DFT results

Q: What does DFT-LDA give for CsRb₃Tl₂Ag₂Te₄ (space group Pm)?
A: The atomic volume is 35 A^3/atom.

Q: What does HSE06+D3(BJ) give for TaF4 (space group I4/mmm)?
A: The calculated bandgap energy is 0.0 eV.

Q: What does r2SCAN meta-GGA give for BaCaNb2B8 (space group Immm)?
A: The avg. distance from Ba to its 12 NNs is 2.973 Å.

Q: What does GGA-PBEsol give for ZrHf₂SSe₅ (space group P3m1)?
A: The calculated smallest direct gap is 0.835 eV.

Task: estimate the GGA-PBEsol result for MgLa₃Y₂ (space group P4/mmm) (+0.75% [110] uniaxial strain).
Answer: near-Fermi-level density of states (DOS, window half-width ≈ 0.2 eV) 1.415 states/eV per atom, strain energy per atom 0.092 meV/atom and uniaxial stress (tension positive) 0.192 GPa

Q: What does PET-MAD-S 1.6 (machine-learned potential) give for CaPd₂P₄ (space group I4/mmm)?
A: The atomic volume is 19 A^3/atom.

Q: What does MACE-MPA-0+D3(BJ) (machine-learned potential) give for Cd₂GeSiN₄ (space group I4̄)?
A: The formation energy is -0.4 eV atom⁻¹.

Q: What does r2SCANh give for YSc5AlN7 (space group R3m) (-3% uniaxial strain along [1-100], other dimensions held)?
A: The calculated smallest direct gap is 1.814 eV, the strain energy per atom is 14.15 meV/atom and the uniaxial stress (tension positive) is -13.71 GPa.

Task: estimate the HSE06 hybrid DFT result for Pb2Si (space group Imma).
Answer: calculated bandgap energy 0.0 eV

Task: estimate the r2SCAN+rVV10 result for La₄Si₃GeO₁₄ (space group Pm).
Answer: harmonic mean of the directional hole effective masses 1.994 m_0

Q: What does HSE06 hybrid DFT give for TiCrN2 (space group P4/mmm)?
A: The near-Fermi-level density of states (DOS, window half-width ≈ 0.4 eV) is 0.221 states/eV per atom, the spin polarization near the Fermi level is -28.20 % and the largest local spin magnetic moment μ_spin is 2.356 μB.

Task: estimate the GGA-PBEsol result for Hf2Cu3Ga (space group R-3m) (remark: without LO-TO splitting).
Answer: highest-frequency Γ mode without LO–TO splitting 295 cm-1

Task: estimate the r2SCAN meta-GGA result for SrInZn₂Ga (space group Imm2).
Answer: D_calc 6.122 g/cm3, nearest-neighbor distance averaged over all atoms 2.746 Å, lattice parameter along the a axis 4.393 Å, unit-cell edge length b 4.393 Å, c-axis length 11.33 Å and average of the 4 shortest interatomic distances from the In site 2.708 Å

Task: estimate the DFT-LDA result for In2Se5S (space group P1) (+2% uniaxial strain along [001]) (remark: without LO-TO splitting).
Answer: highest-frequency Γ mode without LO–TO splitting 293 cm-1

Q: What does r2SCAN meta-GGA give for Co₄Cu₅ (space group I4/mmm) (remark: doubtful: the cell isn't fully relaxed)?
A: The magnetization M is 0.8 μ_B/atom.

Task: estimate the r2SCAN meta-GGA result for ZrMoN (space group P4/nmm) (-0.5% uniaxial strain along [110]).
Answer: mean lateral strain ε_lat 0.115 %

Task: estimate the LDA (VWN) result for vanadium(IV) sulfide (space group R3̄m).
Answer: near-Fermi-level density of states (DOS, window half-width ≈ 0.2 eV) 0.829 states/eV per atom, mean Fermi velocity ⟨v_F⟩ 2.626 10⁵ m/s and largest local spin magnetic moment μ_spin 0.028 μB

Task: estimate the GGA-PBEsol result for ZrCu₃ (space group P6₃/mmc).
Answer: atomic volume 14 A^3/atom

Q: What does r2SCAN meta-GGA give for Cs₂Ag₂HfS₄ (space group C222)?
A: The atomic volume is 29 A^3/atom.

Task: estimate the PET-MAD-S 1.6 (machine-learned potential) result for Mg₂AgZn₃ (space group R3̄m).
Answer: formation energy -0.2 eV atom⁻¹

Q: What does DFT-LDA give for Mn₂RhB₂ (space group Cmmm)?
A: The magnetization M is 1.0 μ_B/atom.

Q: What does DFT-LDA give for MgIn₂SiN₄ (space group I4̄2m) (remark: doubtful: it includes the strain energy of another functional's geometry)?
A: The formation energy is -0.8 eV atom⁻¹.

Q: What does r2SCAN meta-GGA give for SrSbBiO₆ (space group P312) (-1.5% [112̄0] uniaxial strain)?
A: The wavenumber of the lowest-lying optical phonon at the Brillouin zone centre (negative if imaginary) is 109.1 cm-1, the average electronic part of the relative permittivity is 3.646 and the directionally averaged long-wavelength refractive index is 1.909.

Task: estimate the PET-MAD-S 1.6 (machine-learned potential) result for strontium hexafluorogermanate (space group Fm3̄m).
Answer: G_VRH 18.83 GPa, E_VRH 50.75 GPa, second-order elastic constant C11 146.7 GPa, second-order elastic constant C12 9.68 GPa, second-order elastic constant C44 4.68 GPa and isotropic Poisson ratio (VRH) 0.347

Task: estimate the MACE-MPA-0 (machine-learned potential) result for Sc₂ZrCu₃ (space group P4/mmm).
Answer: formation energy -0.2 eV atom⁻¹

Task: estimate the r2SCAN meta-GGA result for Mg5SSe4 (space group I4/mmm).
Answer: atomic volume 20 A^3/atom

Task: estimate the GGA-PBEsol result for Ta₂VCu (space group P4₂/mmc).
Answer: formation energy 0.1 eV atom⁻¹

Q: What does HSE06 hybrid DFT give for Ni2In-type Zr₂Al?
A: The near-Fermi-level density of states (DOS, window half-width ≈ 0.2 eV) is 0.743 states/eV per atom.

Task: estimate the GFN1-xTB (tight binding) result for Be₂TeSe (space group Cmmm).
Answer: polycrystalline transverse sound velocity 3.312 km/s and Debye temperature Θ_D from the average sound velocity 401.2 K

Q: What does BEEF-vdW give for Ni2AuCd (space group P4/mmm) (+1% uniaxial strain along [100])?
A: The near-Fermi-level density of states (DOS, window half-width ≈ 0.2 eV) is 0.865 states/eV per atom, the mean Fermi velocity ⟨v_F⟩ is 3.015 10⁵ m/s, the strain energy per atom is 0.077 meV/atom and the uniaxial stress (tension positive) is 0.524 GPa.

Q: What does DFT-LDA give for YTlTeS (space group C2/m) (remark: doubtful)?
A: The conduction-band effective mass is 0.65 m_0.

Task: estimate the PBEsol+U result for wolframite nickel tungsten oxide ((001)-plane biaxial strain: +1%) (remark: not the ground state).
Answer: magnetization M 0.3 μ_B/atom